B20 NiSi [P213], (001) surface, 6.8 Å film
functional: r2SCAN
work function Φ: 4.7 eV
lab value: NiSi (Pnma): work function 4.7 eV

LiC12 [P6/mmm], sheet, number of layers: 1
functional: PBE+D3(BJ)
work function Φ: 3.3 eV

PtCu [P4mm], (110) surface, 7.7 Å film
functional: LDA
work function Φ: 5.6 eV

ScInN2, (11-20) film, thickness ≈ 8 Å, indexed as {110} in the underlying cubic cell, As substituted for the outermost N
functional: PBEsol
work function Φ: 4.3 eV

GeSi4C(010) surface [Imm2], d_slab = 5.4 Å
functional: PBEsol
work function Φ: 5.1 eV

PtSeTe [P3m1], (11-20) surface, 5.9 Å film
functional: rev-vdW-DF2
work function Φ: 5.2 eV

face-centered cubic cobalt(111) surface, d_slab = 8.1 Å
functional: revPBE
work function Φ: 4.8 eV
lab value: Co (fcc, Fm-3m): work function 5 eV

boron arsenide (BAs) [P63/mmc], sheet, 4 ML
functional: rev-vdW-DF2
work function Φ: 5.1 eV